Crystal; Symmetry; Case; Method; Remark; Result
IGZO; No. 10; gold at the gallium position, Ga and Zn ordered in rows, charge +1, spin 1/2, about Cs symmetry, nucleus: In with 6 O at 2.13 to 2.23 Å, 4.85 Å from the atom with the most spin, mean of 2 alike; hybrid DFT (HSE06); the sign means little, as η is near 1; "quadrupole coupling eQVzz/h of ¹¹⁵In 160 MHz; field-gradient asymmetry η 0.92"
α-quartz silica; No. 154; vacancy on the silicon sublattice complexed with fluorine at the oxygen position, charge 0, spin 1/2, about C1 symmetry, nucleus: Si with 4 O at 1.61 to 1.62 Å, 3.29 Å from the atom with the most spin; PBEsol on HSE06 geometries; -; net spin on the atom (in its Voronoi cell) 0.001 electrons